We ran r²SCAN-D4//ωB97X-D3(BJ) on the Ta(CH3)3Cl2·CH3C(O)OH adduct preceding gas-phase protolysis to Ta(CH3C(O)O)(CH3)3Cl and HCl (singlet) (remark: not checked against measurements) and found that its enthalpy minus the summed enthalpies of the isolated reactants, all at 298 K is -42.0 kJ/mol.

When a surface Mo atom (bonded to 10 Mo, and to Al of the adsorbate; level with the adsorbate-free surface's top heavy atom; one of 2 alike) beside reacted AlMeCl2 (split into CH3Al (on Mo) and 2 × Cl (on Mo)) on bare (110)-oriented molybdenum surface (coverage 0.89 per nm²) is calculated with r²SCAN on r²SCAN+rVV10 geometries (remark: other products may be lower), the net Bader charge of the molybdenum atom in the ground state is -0.37 e, the final-state partial charge on Mo from Bader analysis, including the charge of the core hole is -0.83 e and the max–min spread in initial-state Mo 3d5/2 chemical shifts among like atoms is 0.22 eV.

We ran r²SCAN+rVV10//rev-vdW-DF2 on an adlayer of Cp on Al/Cu-terminated η2-CuAl(001) (axes b < c < a) (1.48 nm² cell) (remark: not checked against measurements) and found that its mean reaction energy per adsorbate for forming the adlayer from CH4(g) and H2(g), at 4.7 nm⁻² is 6.36 eV.

When a Pb-on-Ca substitution in fluorite calcium fluoride is calculated with r²SCAN with HSE06 band edges (remark: spin-orbit coupling matters here, and is left out; an unsure finite-size correction; the host's gap may be too narrow), the (-2/-3) triple acceptor level above the valence band is 8.66 eV and the (-2/-3) triple acceptor level below the conduction band is 0.79 eV.

When a C atom (in a molecule with no bond to the surface; bonded to 2 H, N and C) of intact adsorbed (3-aminopropyl)triethoxysilane on β-Si3N4(0001) with 6.0 NH2 and 6.0 NH per nm² (coverage 0.67 per nm²) is calculated with r²SCAN+rVV10, the internuclear distance of the carbon-hydrogen bond is 1.10 Å, the internuclear distance of the carbon-nitrogen bond is 1.46 Å, the C–C bond length is 1.53 Å and the height h above the top non-H atom of the adsorbate-free slab is 2.8 Å.

We ran r²SCAN+rVV10 on the reaction La-O + H2 → La-H + H-O of one molecule with one La-O bond in amorphous LaAlO3 (at one 2.68 Å bond picked as typical, with the attacked La bonded to 6 O, and the leaving O to 1 Al and 3 La at angles of 92°, 100° and 141° to the bond) (remark: a learned potential made the glass) and found that its theoretical zone-center band gap of the bare supercell before adding the molecule is 3.95 eV and its theoretical Γ-point electronic gap of the cell in the initial state (molecule in place, not yet reacted) is 3.91 eV.

When the gas-phase dissociation CuCl(NCMe)⁻ (rearranged) → Cu(NCMe) + Cl⁻ (NCMe: acetonitrile) is calculated with ωB97M-V//ωB97X-D3(BJ) (remark: not checked against measurements; the ion may have a lower form), the dissociation energy (T = 0 K) is 2.01 eV.

We ran DD-PBE0 on HSE06 geometries on a pair made of a C-on-Si antisite defect and a vanadium-on-Si substitution in 4H-silicon carbide (4H polytype, charge -1, spin 1, on the quasi-cubic site of Si and the quasi-cubic site of Si, about C1 symmetry) and found that its total spin-up minus spin-down population of the C atoms is 0.05 electrons, its total spin-up minus spin-down population of the Si atoms is 0.13 electrons and its total spin-up minus spin-down population of the V atoms is 1.82 electrons.

We ran r2SCAN on pentatitanium trisilicide (P6_3/mcm) (Mn5Si3-type structure, in shear on (01-10) along [0001], other stresses relaxed) and found that its interatomic distance of the most elongated Ti-Si neighbor pair at 28% applied shear strain is 3.337 Å.

We ran HSE06 on a pair made of a C-on-B substitution and a Mg-on-B substitution in hexagonal boron nitride (at the measured lattice, charge +1, spin 1/2, about C1 symmetry, nucleus: N with 2 B at 1.42 to 1.43 Å and 1 Mg at 1.97 Å, with the most spin) and found that its ¹⁴N Fermi contact hyperfine constant is 45.3 MHz, its dipolar hyperfine coupling T of ¹⁴N (A∥ = A_iso + 2T) is 29.1 MHz, its CQ(¹⁴N) is 3.20 MHz, its η is 0.48, its spin density integrated over the atom's Voronoi cell is 0.564 electrons and its s-orbital spin population in the atom's PAW sphere is 0.023 electrons.

When the reaction O-H* + O-Ti(OMe)3* → (O)2Ti(OMe)2* + MeOH (later ligand exchange; following O-H* + Ti(OMe)4 → O-Ti(OMe)3* + MeOH; the grafted Ti is bonded to one O and one OH of the surface) on hydroxylated anatase TiO2(001) with 4.7×10¹⁴ cm⁻² terminal OH groups (1.28 nm² cell) is calculated with HSE06-D3(BJ)//r²SCAN+rVV10 (remark: r2SCAN+rVV10 missed its lab check on barriers; may be largely strain), the energy barrier is 0.85 eV and the reverse reaction barrier relative to the adsorbed product state is 0.05 eV.

When gaseous Mo(SiH3)CpCl2 is calculated with r²SCAN-D4//ωB97X-D3(BJ) (remark: the singlet is spin-contaminated, so the true gap may be twice this), the singlet–triplet energy difference (singlet minus triplet) is 8.9 kJ/mol.

We ran transition-state theory on r²SCAN+rVV10 on the reaction Si-O + H2S → Si-SH + H-O of one molecule with one Si-O bond in borophosphosilicate glass with three B and two P to 14 Si (modelled as Si28B6P4O75) (at one 1.66 Å bond picked for a low transition state, with the attacked Si bonded to 4 O, and the leaving O to 1 P and 1 Si at an angle of 123° to the bond) (remark: not checked against measurements; the glass is a bond-switching model; other bonds change too; may be several orders of magnitude too high; includes a lasting rearrangement of the glass; no tunnelling or back reaction) and found that its lg r at 25 °C (reaction frequency r per bond in s⁻¹, gas uptake equilibrated at 1 bar) is -13.1.

We ran r²SCAN+rVV10 on Os_1 on Ru(0001) (remark: this method missed its lab check on barriers) and found that its hopping barrier along the easiest diffusion direction is 0.684 eV.

We ran HSE06 on r²SCAN geometries on the F-43m phase of AlAs with Se-for-As substitution at 6.25% of the As positions (doping level 1.4×10²¹ cm⁻³) (periodic array of neutral dopants, at the undoped r2SCAN lattice, no spin-orbit coupling) (remark: not checked against measurements) and found that its VBM energy of the doped crystal relative to the pristine VBM, after alignment at the host cores is -0.114 eV, its unfolded spectral weight of the valence band maximum is 96 %, its Se character of the VBM is 2.4 %, its dopant-induced CB edge shift (host-core reference) is -0.107 eV, its Bloch spectral weight of the CB edge is 99 % and its Se contribution to the conduction band minimum is 4.1 %.

We ran HSE06 on Ni on Mg's site in MgO (Fm-3m) (charge -1, spin 1/2, about D2h symmetry, nucleus: Mg with 6 O at 2.05 to 2.11 Å, 4.2 Å from the atom with the most spin, mean of 2 alike) (remark: the isotropic part lacks core polarization) and found that its principal value of A(²⁵Mg) with the lowest magnitude is -1.49 MHz, its principal value of A(²⁵Mg) with the second-largest magnitude is -1.49 MHz and its largest-magnitude principal value of the ²⁵Mg hyperfine tensor is -1.99 MHz.

We ran HSE06 on a pair made of an Al-on-Zn substitution and a N-on-O substitution in zinc oxide (in its lowest form at each charge) (remark: not checked against measurements) and found that its ΔEf (q = 0) at a hydrostatic volume change ΔV/V0 = -1.5% is -49 meV, its ΔEf (q = 0) at a hydrostatic volume change ΔV/V0 = +1.5% is 47 meV, its formation enthalpy change of the defect in charge state 0 with -2% equibiaxial strain in the (001) plane is -64 meV, its formation enthalpy change of the defect in charge state 0 with +2% equibiaxial strain in the (001) plane is 74 meV, its E_form(ε = -1%) − E_form(ε = 0), uniaxial σ ∥ [100], q = 0, lowest-energy orientation is -10 meV and its E_form(ε = +1%) − E_form(ε = 0), uniaxial σ ∥ [100], q = 0, lowest-energy orientation is 10 meV.

When a slab model of the antipolar orthorhombic Pbca ZrO2 (010) surface (free-standing, 6 cation layers) (indexed on a 10.1 × 5.3 × 5.1 Å cell, with 2 H2O taken up on each face per 51 Å² cell) is calculated with PBEsol on r²SCAN+rVV10 geometries (remark: the same calculation in r2SCAN+rVV10 missed its lab check; the bare film is only metastable), the mean H2O uptake energy per molecule, relative to the adsorbate-free film (negative if downhill) is -1.935 eV.

When a pair made of a Zr-on-In substitution and an O interstitial in bixbyite indium oxide (charge 0, spin 1/2, on the In site with 6 O at a mean 2.19 Å, about C1 symmetry) is calculated with DD-PBE0 on HSE06 geometries (remark: this charge is never the stable one), the total spin-up minus spin-down population of the In atoms is -0.01 electrons, the total spin-up minus spin-down population of the O atoms is 1.03 electrons and the total spin-up minus spin-down population of the Zr atoms is -0.02 electrons.

When the reaction O-V(NEtMe)3* → O-VH(NEtMe)2* + MeN=CHMe (β-hydride elimination; following O-H* + V(NEtMe)4 → O-V(NEtMe)3* + HNEtMe; the grafted V is bonded to one O of the surface) on alpha-cristobalite SiO2 (101) surface, single silanol coverage 4.9 /nm² (1.63 nm² cell) is calculated with transition-state theory on ωB97M-V//r²SCAN+rVV10 with a CCSD(T) cluster correction (remark: not checked against measurements; the products lie above the transition state), the log10 of the rate constant in s⁻¹ at 100 °C is -12.3, the log10 of the rate constant in s⁻¹ at 200 °C is -7.1, the log10 of the rate constant in s⁻¹ at 300 °C is -3.6 and the log10 of the rate constant in s⁻¹ at 400 °C is -1.2.

We ran r²SCAN+rVV10//rev-vdW-DF2 on the decomposition of SiH3CH3* to CH3* + SiH3* on Cl-covered Ni/Si-terminated NiSi(111) at 6.9 Cl/nm² (1.16 nm² cell) (remark: the same calculation in rev-vdW-DF2 missed its lab check on clean surfaces' barriers; the barrier may be too high, as the path starts above the reactants' lowest state; the saddle has no imaginary mode on a rigid slab; the layer rearranges into a higher form than its reference, and a lower one may exist; the clean surface was searched harder than the layer; it binds differently on the clean surface) and found that its ETS(covered) − ETS(clean), both relative to the gas phase is 0.81 eV.

When a C atom (bonded to 4 Si at 1.86 to 1.91 Å; 3.1 Å from the defect's centre; 3.8 Å into the 4H-SiC from the interface at the Si face (0001) of 4H-SiC) at a C vacancy (charge +2; 6.4 Å into the 4H-SiC from the interface at the Si face (0001) of 4H-SiC) in a stack of 4H-SiC/SiO2 heterostructure formed on the polar faces is calculated with r²SCAN ΔSCF on HSE06 geometries (remark: atoms' shifts narrowly missed their lab check; one small model of the interface), the C 1s CLS vs. the same atom with the defect absent is 0.90 eV.

When the etch step CF3I(g) → CF3 (on 1 O) + I (on 2 Hf), with the surface's O-Hf and Hf-O formed, and O-Hf and Hf-O parted (CF3I breaking its C-I bond) on bare monoclinic HfO2(001) (1.06 nm² cell) is calculated with transition-state theory on r²SCAN+rVV10 (remark: not checked against measurements; the surface is metastable, as it has a lower form), the base-10 logarithm of the forward rate per unoccupied site in s⁻¹, from the gas at 1 Torr, 250 °C is -7.5, the base-10 logarithm of the forward rate per unoccupied site in s⁻¹, from the gas at 1 Torr, 600 °C is -3.9, the log10 of the unimolecular rate constant in s⁻¹ at 25 °C, adsorbed state to transition state is -14.6, the log10 of the unimolecular rate constant in s⁻¹ at 250 °C, adsorbed state to transition state is -3.0 and the log10 of the unimolecular rate constant in s⁻¹ at 600 °C, adsorbed state to transition state is 3.1.

When heavily doped InSb (F-43m) with 1.56% substitution of In by Mg ([Mg] = 2.3×10²⁰ cm⁻³) (periodic array of neutral dopants, at the undoped r2SCAN+rVV10 lattice, no spin-orbit coupling) is calculated with LAK on r²SCAN geometries (remark: the same calculation in HSE06 missed its lab check), the rigid-band blue shift of the absorption edge of the undoped host at the same hole density is 0.270 eV, the m_opt (pristine host, rigid-band model, equal hole density) is 0.371 m₀ and the unscreened Drude plasma frequency of the pure host with equivalent rigid-band hole doping is 0.916 eV.

We ran G0W0@ωB97X-D3(BJ)//ωB97X-D3(BJ) on gaseous Li(OAc) (name: (acetato)lithium) and found that its ionisation energy of occupied level 1, counted from the highest, degenerate levels grouped is 10.2 eV.

We ran r²SCAN+rVV10 on rescaled r²SCAN geometries on B trapped at a vacancy of Zr in ZrN (Fm-3m) (B next to 3 N) (remark: not checked against measurements) and found that its interstitial B–vacancy binding energy without zero-point correction (positive = attractive) is 1.38 eV and its trapping energy of interstitial boron at the vacancy (positive if trapping is favourable, including r2SCAN zero-point energy) is 1.38 eV.

We ran r²SCAN+rVV10 on GaN(0001) having three Ga–NH2 and one Ga–NH3 per four top-layer Ga atoms, with 2.9 Ga–NH2 per nm² then converted to Ga–Br (1.05 nm² cell) (remark: a rebuilt layer, which a real surface needn't reach; the polar slab has an unscreened field) and found that its total number of ruptured back bonds in the cell is 3.

We ran TASK on interstitial H near the HfO2/GaAs(110) interface (1.7 Å into the amorphous HfO2 from interface 2, the lower (110) face of GaAs against HfO2, bonded to 1 O at charge +1, bonded to 1 Ga + 1 Hf at charge -1) (remark: one site in one model; shallow levels aren't counted; its depth differs with its charge) and found that its charge state with minimum formation energy at the GaAs VBM is 1 e and its thermodynamically stable charge state at EF = E_CBM in GaAs is -1 e.

When a Bi-on-Ta substitution in Ta2AlC (P6_3/mmc) is calculated with RPBE on r²SCAN geometries (remark: not checked against measurements), the solution energy of Bi relative to bulk Bi and bulk Ta is 5.01 eV.

We ran RPBE//rev-vdW-DF2 on the SiHCl3* → SiHCl2* + Cl* step on Si-terminated CoSi2(111) at a CO precoverage of 3.6 nm⁻² (1.12 nm² cell) and found that its activation energy of the reverse reaction from the separately adsorbed products is 1.59 eV, its transition-state energy referenced to the vapor-phase reactant is 1.83 eV and its ETS(covered) − ETS(clean), both relative to the gas phase is 0.29 eV.

When the reaction Sn(acnac)* + F* + Hacnac(g) → Sn(acnac)2* + HF(g) (acnac = 4-iminopent-2-en-2-olate) at a top Sn atom (originally bonded to 6 F) on SnF4(001) (1.65 nm² cell) is calculated with ωB97M-V//r²SCAN+rVV10 (remark: not checked against measurements), the ligand uptake energy (negative = exothermic) is -0.28 eV.

We ran optB86b-vdW on α-In2Se3-structured bilayer Al2Se3 with cation coordination 6-4-4-6 and site sequence AcBbA BcCaB from bottom to top (sites lettered from the bottom, anions in capitals) (remark: not checked against measurements) and found that its electrostatic potential step Δφ across the slab (vacuum above minus below) is 4.2 mV, its in-plane rigid-layer mode frequency is 13.2 cm-1, its ω_LBM (rigid layers) is 26.0 cm-1 and its mean on-site electrostatic potential of the top layer with respect to that of the bottom layer is 1.5 mV.